CaMg2Al (#63)
functional: r²SCAN
quadrupole coupling size (Mg): 2.00 MHz
highest NQR line (Mg): 0.548 MHz
field gradient Vzz (Al): 0.92 ×10²¹ V/m²
field gradient's asymmetry (Al): 0.79
quadrupole coupling size (Al): 3.26 MHz
highest NQR line (Al): 0.892 MHz

Mg2AgIn8 (#123)
functional: r²SCAN
mean Bader charge (Mg): 1.43 e
mean Bader charge (Ag): -0.44 e
mean Bader charge (In): -0.30 e

Hf4FeNiP2 (#6)
functional: r²SCAN
bulk modulus: 165 GPa

Th2Al2Se (#166)
functional: r2SCAN+rVV10
interband ε2 (0.5 eV): 48
interband ε2 (0.75 eV): 27
interband ε2 (1 eV): 29
interband ε2 (1.25 eV): 28
interband ε2 (1.5 eV): 23
interband ε2 (2 eV): 14